## CdTe, In_Cd-V_Cd pair, charge -1, atom: Te with 3 Cd at 2.78 to 2.79 Å, 2.6 Å from the defect
r²SCAN ΔSCF results
remark: such values missed their lab check, which had only other elements
ΔEB(Te 3d) relative to the perfect crystal: -0.76 eV
initial-state contribution to the Te 3d core-level shift relative to the perfect crystal: -0.77 eV
final-state term of the Te 3d CLS (referenced to the defect-free bulk): 0.01 eV

## GaP, Mg_Ga-Te_P pair, charge 0, atom: Te with 3 Ga at 2.61 Å and 1 Mg at 2.72 Å, part of the defect
r²SCAN ΔSCF results
remark: such values missed their lab check, which had only other elements; one k-point can split like atoms by about 0.3 eV
ΔEB(Te 3d) relative to Te_P (q = +1): -0.55 eV
initial-state component of the Te 3d XPS chemical shift, referenced to tellurium substituting for phosphorus in the +1 charge state: -0.65 eV
final-state contribution to the Te 3d core-level shift relative to Te on the P site in charge state +1: 0.10 eV